Simulation summary

Formula & Space group & System & Functional & Remark & E$_{surf}$ [J/m^2] \\
\hline
Sc$_4$ZrRh$_5$ (110) surface & P4/mmm & thickness t = 9.1 Å & optB88-vdW & doubtful: it includes the strain energy of another functional's geometry & 1.8 \\
Ni$_3$Cu (100) surface & Imm2 & thickness t = 4.9 Å & PET-OMat-S (machine-learned potential) & - & 2.3 \\
Sc$_4$InC$_2$S (11$\bar{2}$0) surface & P$\bar{6}$m2 & thickness t = 8.4 Å & PET-OMat-S (machine-learned potential) & - & 1.4 \\
Ti$_6$Ta$_2$Mo (11$\bar{2}$0) surface & P$\bar{3}$ & thickness t = 3.9 Å & HSE & doubtful: it includes the strain energy of another functional's geometry & 2.2 \\
Sr3Cu4Al2 & C2/m & (110) surface, 12.0 Å film & GGA-PBEsol & - & 1.0 \\
LaIrSb (10$\bar{1}$0) surface & P$\bar{6}$2m & thickness t = 6.5 Å & MACE-MPA-0 (machine-learned potential) & - & 0.9 \\
HfTiN (11$\bar{2}$0) surface & P3m1 & thickness t = 12.4 Å & HSEsol & doubtful: it includes the strain energy of another functional's geometry & 2.5 \\
Rb2ReI6 & Fm-3m & (111) surface, 19.4 Å film & r²SCAN & not the ground state & 0.1 \\